First-principles data

| Crystal | Case | Theory | Remark | Average bond length for the stretching mode [angstrom] |
|---|---|---|---|---|
| hydroxylated α-cristobalite SiO$_2$(101) (single silanols, 4.9 OH/nm²) | band of the Si-O stretch of OH bonded to Si (mixed with the motion of the slab's own bonds; one mode per cell) at the reacting site after the step O-H* + SiMe3Cl → O-SiMe2Cl* + CH4, supercell cross-section 1.6 nm² | rev-vdW-DF2 | the product may have lower forms | 1.632 |
| H/Si(110) (H-capped everywhere but the reacting site) | band of the symmetric Si-H stretch of SiH2 bonded to C and Si (one mode per cell) at the reacting site before the step SiH2CH3* → SiH* + CH4(g) (at two bonded surface atoms (Si-SiH2CH3 and Si-H)), supercell cross-section 1.3 nm² | PBEsol | - | 1.502 |